First-principles data

| Crystal | Symmetry | System | Theory | Remark | γ_surf [J/m2] |
|---|---|---|---|---|---|
| Nb3NiZn(110) surface | No. 107 | 9.3 Å thick | GGA-PBE | - | 1.81 |
| Ga5NP3As(100) surface | No. 44 | 3.8 Å thick | optB88-vdW | doubtful: it includes the strain energy of another functional's geometry | 0.68 |